Within MACE-MPA-0 (machine-learned potential), BaCaSi4 (space group C2221) is found to have a shear modulus (VRH average) of 19.98 GPa, an isotropic Young's modulus in the Voigt–Reuss–Hill (VRH) scheme of 54.05 GPa, an ω_max(Γ) of the simulation cell of 367.6 1/cm, a ΔH_mix relative to BaSi₂ (P4332) and CaSi₂ (P4332) of 7.781 meV per atom, a Poisson's ratio (Hill) of 0.352 and a longitudinal wave velocity of the polycrystalline aggregate of 5.069 km/s.

orthorhombic AlTa₇ (space group Cmmm, #65) was studied in GGA-PBEsol, where its shear modulus (VRH average) equals 59.18 GPa, its isotropic Young's modulus in the Voigt–Reuss–Hill (VRH) scheme equals 161.1 GPa, its Poisson's ratio (Hill) equals 0.361, its longitudinal wave velocity of the polycrystalline aggregate equals 4.194 km/s, its transverse sound velocity v_t of the polycrystalline aggregate equals 1.956 km/s and its Debye temperature from elastic constants equals 253.2 K.

tetragonal GaNiMg₄ (space group I422, #97) was studied in PET-OMat-S (machine-learned potential), where its shear modulus (VRH average) equals 24.63 GPa, its isotropic Young's modulus in the Voigt–Reuss–Hill (VRH) scheme equals 64.72 GPa, its second-order elastic constant C11 equals 74.96 GPa, its second-order elastic constant C12 equals 55.93 GPa, its second-order elastic constant C13 equals 39.65 GPa and its second-order elastic constant C33 equals 101.2 GPa.

rhombohedral BiInHgSe (space group R3m, #160) was studied in PET-OMAD-S (machine-learned potential), where its shear modulus (VRH average) equals 11.54 GPa, its isotropic Young's modulus in the Voigt–Reuss–Hill (VRH) scheme equals 31.47 GPa, its second-order elastic constant C11 equals 57.11 GPa, its second-order elastic constant C12 equals 29.06 GPa, its second-order elastic constant C13 equals 27.01 GPa and its second-order elastic constant C33 equals 66.12 GPa.

Ti2TaAl3 (space group Cmmm) was studied in GGA-PBEsol, where its shear modulus (VRH average) equals 75.73 GPa, its isotropic Young's modulus in the Voigt–Reuss–Hill (VRH) scheme equals 191.4 GPa, its Poisson's ratio (Hill) equals 0.264, its longitudinal wave velocity of the polycrystalline aggregate equals 6.157 km/s, its transverse sound velocity v_t of the polycrystalline aggregate equals 3.489 km/s and its Debye temperature from elastic constants equals 459.2 K.

Within GGA-PBEsol, ScInSSe (space group R3m) is found to have a shear modulus (VRH average) of 24.99 GPa, an isotropic Young's modulus in the Voigt–Reuss–Hill (VRH) scheme of 63.21 GPa, a second-order elastic constant C11 of 80.95 GPa, a second-order elastic constant C12 of 23.75 GPa, a second-order elastic constant C13 of 24.70 GPa and a second-order elastic constant C33 of 95.61 GPa.

Within MACE-MPA-0 (machine-learned potential), hexagonal Sn₅Sr (space group P6/mmm, #191) is found to have a shear modulus (VRH average) of 14.78 GPa, an isotropic Young's modulus in the Voigt–Reuss–Hill (VRH) scheme of 39.09 GPa, a second-order elastic constant C11 of 67.33 GPa, a second-order elastic constant C12 of 48.49 GPa, a second-order elastic constant C13 of 14.33 GPa and a second-order elastic constant C33 of 54.21 GPa.

Within MACE-MPA-0 (machine-learned potential), cubic Au₇Ge (space group Fm3̄m, #225) is found to have a shear modulus (VRH average) of 8.41 GPa, an isotropic Young's modulus in the Voigt–Reuss–Hill (VRH) scheme of 24.64 GPa, a second-order elastic constant C11 of 125.3 GPa, a second-order elastic constant C12 of 114.5 GPa, a second-order elastic constant C44 of 11.36 GPa and a Poisson's ratio (Hill) of 0.465.

cubic AgLiNaSb (space group F4̄3m, #216) was studied in GGA-PBEsol, where its shear modulus (VRH average) equals 25.43 GPa, its isotropic Young's modulus in the Voigt–Reuss–Hill (VRH) scheme equals 64.50 GPa, its second-order elastic constant C11 equals 63.62 GPa, its second-order elastic constant C12 equals 37.70 GPa, its second-order elastic constant C44 equals 39.84 GPa and its Poisson's ratio (Hill) equals 0.268.

Within EAM (force field), orthorhombic Mo₄WTa (space group Cmmm, #65) is found to have a shear modulus (VRH average) of 117.1 GPa, an isotropic Young's modulus in the Voigt–Reuss–Hill (VRH) scheme of 306.6 GPa, a Poisson's ratio (Hill) of 0.309, a longitudinal wave velocity of the polycrystalline aggregate of 5.731 km/s, a transverse sound velocity v_t of the polycrystalline aggregate of 3.010 km/s and a Debye temperature from elastic constants of 397.5 K.

Within GGA-PBEsol, hexagonal Pt₂Sc₃Mg₃ (space group P6̄2m, #189) is found to have a shear modulus (VRH average) of 27.30 GPa, an isotropic Young's modulus in the Voigt–Reuss–Hill (VRH) scheme of 73.87 GPa, a second-order elastic constant C11 of 125.8 GPa, a second-order elastic constant C12 of 67.55 GPa, a second-order elastic constant C13 of 68.40 GPa and a second-order elastic constant C33 of 99.74 GPa.

Ir2AuZn3 (space group Cmmm) was studied in PET-OMAD-S (machine-learned potential), where its shear modulus (VRH average) equals 69.27 GPa, its isotropic Young's modulus in the Voigt–Reuss–Hill (VRH) scheme equals 185.6 GPa, its Poisson's ratio (Hill) equals 0.340, its longitudinal wave velocity of the polycrystalline aggregate equals 4.291 km/s, its transverse sound velocity v_t of the polycrystalline aggregate equals 2.112 km/s and its Debye temperature from elastic constants equals 294.0 K.

Within PET-OMat-S (machine-learned potential), tetragonal Ga₅P₂As₂Sb (space group I4̄m2, #119) is found to have a shear modulus (VRH average) of 37.19 GPa, an isotropic Young's modulus in the Voigt–Reuss–Hill (VRH) scheme of 92.46 GPa, a second-order elastic constant C11 of 116.9 GPa, a second-order elastic constant C12 of 20.98 GPa, a second-order elastic constant C13 of 42.47 GPa and a second-order elastic constant C33 of 94.07 GPa.

Within PET-OMAD-S (machine-learned potential), monoclinic HgZn₃SSeTe₂ (space group Cm, #8) is found to have a shear modulus (VRH average) of 21.46 GPa, an isotropic Young's modulus in the Voigt–Reuss–Hill (VRH) scheme of 56.85 GPa, an ω_max(Γ) of the simulation cell of 290.0 1/cm, a ΔH_mix relative to Hg₄SSeTe₂ (I4̄2m) and Zn₄SSeTe₂ (I4̄2m) of 5.465 meV per atom, a Poisson's ratio (Hill) of 0.324 and a longitudinal wave velocity of the polycrystalline aggregate of 3.659 km/s.

CsCaAs (space group P4/nmm) was studied in PET-OMAD-S (machine-learned potential), where its shear modulus (VRH average) equals 11.93 GPa, its isotropic Young's modulus in the Voigt–Reuss–Hill (VRH) scheme equals 30.26 GPa, its second-order elastic constant C11 equals 44.50 GPa, its second-order elastic constant C12 equals 8.20 GPa, its second-order elastic constant C13 equals 14.10 GPa and its second-order elastic constant C33 equals 34.12 GPa.

Within PET-MAD-S 1.6 (machine-learned potential), GaIn3Sb3As (space group Pmm2) is found to have a shear modulus (VRH average) of 23.62 GPa, an isotropic Young's modulus in the Voigt–Reuss–Hill (VRH) scheme of 60.52 GPa, a Poisson's ratio (Hill) of 0.281, a calculated Vickers hardness (empirical relation) of 3.567 GPa, a longitudinal wave velocity of the polycrystalline aggregate of 3.720 km/s and a transverse sound velocity v_t of the polycrystalline aggregate of 2.053 km/s.

hexagonal InTi₄O₂S (space group P6̄m2, #187) was studied in GGA-PBEsol, where its shear modulus (VRH average) equals 78.72 GPa, its isotropic Young's modulus in the Voigt–Reuss–Hill (VRH) scheme equals 202.2 GPa, its second-order elastic constant C11 equals 235.5 GPa, its second-order elastic constant C12 equals 98.36 GPa, its second-order elastic constant C13 equals 120.5 GPa and its second-order elastic constant C33 equals 265.7 GPa.

monoclinic Tl₃Ce₃Se₂STe₃ (space group Cm, #8) was studied in PET-OMat-S (machine-learned potential), where its shear modulus (VRH average) equals 16.52 GPa, its isotropic Young's modulus in the Voigt–Reuss–Hill (VRH) scheme equals 41.57 GPa, its Poisson's ratio (Hill) equals 0.258, its longitudinal wave velocity of the polycrystalline aggregate equals 2.802 km/s, its transverse sound velocity v_t of the polycrystalline aggregate equals 1.600 km/s and its Debye temperature from elastic constants equals 162.7 K.

Within MACE-MPA-0 (machine-learned potential), rhombohedral SnSr₄Te₅ (space group R3̄m, #166) is found to have a shear modulus (VRH average) of 21.37 GPa, an isotropic Young's modulus in the Voigt–Reuss–Hill (VRH) scheme of 53.39 GPa, a second-order elastic constant C11 of 63.53 GPa, a second-order elastic constant C12 of 19.00 GPa, a second-order elastic constant C13 of 25.39 GPa and a second-order elastic constant C33 of 53.31 GPa.

monoclinic Cd₂SrBr₅Cl (space group Cm, #8) was studied in GGA-PBEsol, where its shear modulus (VRH average) equals 4.87 GPa, its isotropic Young's modulus in the Voigt–Reuss–Hill (VRH) scheme equals 12.33 GPa, its Poisson's ratio (Hill) equals 0.266, its longitudinal wave velocity of the polycrystalline aggregate equals 1.879 km/s and its transverse sound velocity v_t of the polycrystalline aggregate equals 1.061 km/s.

cubic InAgNi (space group F4̄3m, #216) was studied in PET-OMat-S (machine-learned potential), where its shear modulus (VRH average) equals 17.32 GPa, its isotropic Young's modulus in the Voigt–Reuss–Hill (VRH) scheme equals 48.53 GPa, its second-order elastic constant C11 equals 106.4 GPa, its second-order elastic constant C12 equals 69.66 GPa, its second-order elastic constant C44 equals 16.64 GPa and its Poisson's ratio (Hill) equals 0.401.

tetragonal In₆P₂As₃Sb (space group P4̄m2, #115) was studied in GGA-PBEsol, where its shear modulus (VRH average) equals 26.16 GPa, its isotropic Young's modulus in the Voigt–Reuss–Hill (VRH) scheme equals 67.96 GPa, its second-order elastic constant C11 equals 95.82 GPa, its second-order elastic constant C12 equals 29.17 GPa, its second-order elastic constant C13 equals 44.58 GPa and its second-order elastic constant C33 equals 78.90 GPa.

rock-salt LiBr (space group Fm-3m) was studied in GGA-PBEsol, where its shear modulus (VRH average) equals 19.13 GPa, its isotropic Young's modulus in the Voigt–Reuss–Hill (VRH) scheme equals 47.04 GPa, its second-order elastic constant C11 equals 52.97 GPa, its second-order elastic constant C12 equals 17.00 GPa, its second-order elastic constant C44 equals 19.94 GPa and its ω_max(Γ) of the simulation cell equals 205.9 1/cm. Measurements on it find a shear modulus of 15.06 GPa (rock salt, 295 K, Hill average of single-crystal elastic constants, ultrasonic pulse), a Young's modulus of 37.67 GPa (NaCl structure, polycrystal, 298 K, Voigt-Reuss-Hill average of single-crystal constants, from single-crystal elastic constants), a C11 of 39.4 GPa (rocksalt), a C12 of 19.07 GPa (B1, single crystal, 298 K, adiabatic) and a C44 of 19.1 GPa (rock salt, single crystal).

cubic SnIrTa (space group F4̄3m, #216) was studied in PET-OMAD-S (machine-learned potential), where its shear modulus (VRH average) equals 62.42 GPa, its isotropic Young's modulus in the Voigt–Reuss–Hill (VRH) scheme equals 169.6 GPa, its second-order elastic constant C11 equals 275.7 GPa, its second-order elastic constant C12 equals 161.2 GPa, its second-order elastic constant C44 equals 66.10 GPa and its Poisson's ratio (Hill) equals 0.358.